DFT results

Compound; Symmetry; Case; Method; Remark; Result
La8Sb3As2S3; C2/m; -; LDA; -; D(E) averaged from about 0.4 eV below to about 0.4 eV above E_F 0.375 states/eV per atom
RhAuCu14; Amm2; neutral Cu vacancy (site 7 of 7), 48-atom cell; r2SCAN; -; D(E) averaged from about 0.4 eV below to about 0.4 eV above E_F 0.374 states/eV per atom
Ca2Au3Ga4Al; C222; -; r2SCAN; -; D(E) averaged from about 0.4 eV below to about 0.4 eV above E_F 0.388 states/eV per atom
tantalum chromium boride (TaCrB4); P6/mmm; Cr-site Ti, substitution level 1/4; MS-B86bl; -; "D(E) averaged from about 0.4 eV below to about 0.4 eV above E_F 0.267 states/eV per atom; degree of spin polarisation around E_F 8.76 %; cell spin magnetic moment 5.982 μ_B; maximum local spin moment 2.070 μ_B"
Ta7W5 intermetallic; Cmmm; -; PBEsol; -; D(E) averaged from about 0.4 eV below to about 0.4 eV above E_F 0.800 states/eV per atom
HfZr5P2As2; Cm; -; HSE06; -; "D(E) averaged from about 0.4 eV below to about 0.4 eV above E_F 0.392 states/eV per atom; Hf3PAs–Zr3PAs mixing energy (Cmcm endmembers as reference) 2.331 meV/atom"
zirconium molybdenum carbide (Zr2Mo2C3); P-1; C-site B (next to 3 Mo and 3 Zr), substitution level 1/15; r2SCAN; -; D(E) averaged from about 0.4 eV below to about 0.4 eV above E_F 0.436 states/eV per atom
Mo4Al4B15C; Cm; -; r2SCAN+SOC; -; D(E) averaged from about 0.4 eV below to about 0.4 eV above E_F 0.267 states/eV per atom
Fe5Pt6Ni intermetallic; Cmmm; neutral Fe on the Pt site (next to 6 Fe, 2 Ni and 4 Pt), supercell size: 36 atoms; HSE12s; -; "D(E) averaged from about 0.4 eV below to about 0.4 eV above E_F 0.269 states/eV per atom; degree of spin polarisation around E_F -31.26 %; cell spin magnetic moment 64.89 μ_B; maximum local spin moment 3.770 μ_B"
TiTaMoRu; F-43m; neutral Ta-on-Ti antisite, 32-atom cell; HSE06; -; D(E) averaged from about 0.4 eV below to about 0.4 eV above E_F 0.568 states/eV per atom
CoNi3Al4 intermetallic; Pmmm; Ni-site Li (site 2 of 2), substitution level 1/12; r2SCAN; doubtful: the cells may be in different spin or electronic states, so their differences needn't come from the stated change; "D(E) averaged from about 0.4 eV below to about 0.4 eV above E_F 0.395 states/eV per atom; cell spin magnetic moment 4.175 μ_B"
cobalt gallium germanide (Co3Ga2Ge2); C2/m; -; HISS; -; D(E) averaged from about 0.4 eV below to about 0.4 eV above E_F 0.269 states/eV per atom
iridium nickel selenide (IrNi3Se8); -; neutral Ir on the Ni site in a sheet, supercell size: 36 atoms; r2SCAN; -; D(E) averaged from about 0.4 eV below to about 0.4 eV above E_F 0.481 states/eV per atom
PtIn5 intermetallic; I4/mcm; neutral vacant Pt site, supercell size: 24 atoms; optPBE-vdW; -; D(E) averaged from about 0.4 eV below to about 0.4 eV above E_F 0.363 states/eV per atom
Sr3In2Sn2; Immm; Ge substituting for Sn, 1 in 10; HSE06; -; D(E) averaged from about 0.4 eV below to about 0.4 eV above E_F 0.274 states/eV per atom
Ag3Cu2Al2 intermetallic; R3m; Cu-site Rh (next to 6 Ag and 6 Cu), substitution level 1/8; PBEsol; -; D(E) averaged from about 0.4 eV below to about 0.4 eV above E_F 0.322 states/eV per atom
titanium iridium germanide (TiIrGe); P-62m; -; AM05; -; D(E) averaged from about 0.4 eV below to about 0.4 eV above E_F 0.721 states/eV per atom
Sc12FeAl3 intermetallic; P4/mmm; -; r2SCAN; doubtful; "D(E) averaged from about 0.4 eV below to about 0.4 eV above E_F 0.967 states/eV per atom; degree of spin polarisation around E_F 34.31 %"
Hf2WAlGa2; C2/m; -; HSE06; -; "D(E) averaged from about 0.4 eV below to about 0.4 eV above E_F 0.417 states/eV per atom; modulus of rigidity (Hill average) 97.86 GPa; polycrystalline Young's modulus (Hill) 243.0 GPa; highest zone-center phonon frequency of the computed cell 418.8 1/cm; Hf2WAl3–Hf2WGa3 mixing energy (R-3m endmembers as reference) -8.156 meV/atom; ν_VRH 0.241"
TiNi4Cu intermetallic; F-43m; neutral Cu on the Ni site, supercell size: 24 atoms; HSE06; -; D(E) averaged from about 0.4 eV below to about 0.4 eV above E_F 0.421 states/eV per atom
Hf2ZrSnSe8; P2/m; neutral Se vacancy (site 4 of 4), 24-atom cell; r2SCAN+D3(BJ); -; D(E) averaged from about 0.4 eV below to about 0.4 eV above E_F 0.267 states/eV per atom
calcium palladium silicide (CaPd3Si2); Imm2; Ca-site Hf (site 2 of 2), substitution level 1/6; r2SCAN; -; D(E) averaged from about 0.4 eV below to about 0.4 eV above E_F 0.391 states/eV per atom
L12 PdCu3; Pm-3m; -; r2SCAN+D3(BJ)-ATM; -; D(E) averaged from about 0.4 eV below to about 0.4 eV above E_F 0.350 states/eV per atom
tantalum digermanide (TaGe2); P3212; Ge-site Zn, substitution level 1/18; r2SCAN; doubtful: the average over energy may be far from the value at the Fermi level itself, and can even change the other way; D(E) averaged from about 0.4 eV below to about 0.4 eV above E_F 0.285 states/eV per atom